First-principles data

formula; space group; experiment; functional; result
intermetallic Y4MgZn; P4/mmm, #123; -; SevenNet-0 (machine-learned potential); lowest optical phonon frequency at Γ (imaginary shown as negative) 40.07 cm-1
Nb2O5 (diniobium pentoxide); C2/m, #12; Nb2O5 (amorphous): static permittivity 40; r2SCAN meta-GGA; static εr 39
intermetallic MgNi5; Cmmm, #65; -; DFT (PBEsol); ΔEf 0.0 eV atom⁻¹
HfTiN (hafnium titanium nitride); P4/nmm, #129; -; DFT (PBEsol); "DOS near EF (about ±0.2 eV) 0.523 states/eV per atom; Hill shear modulus 118.4 GPa; E_Hill 296.6 GPa; elastic stiffness coefficient c11 350.6 GPa; elastic stiffness coefficient c12 160.1 GPa; elastic stiffness coefficient c13 125.6 GPa"
RbPbI3 (rubidium triiodoplumbate); I4/mcm, #140; -; r2SCAN+rVV10; theoretical band-gap energy 1.9 eV
ZrRb2Cl2I4; C2/m, #12; -; PET-OMAD-S (machine-learned potential); ΔEf -1.6 eV atom⁻¹
Zn2HgSeTe2; Imm2, #44; -; DFT (PBEsol); lowest optical phonon frequency at Γ (imaginary shown as negative) 28.78 cm-1
Cu2CdPbTe4 (copper cadmium lead telluride); I-42m, #121; -; HSE06 hybrid DFT; theoretical band-gap energy 0.0 eV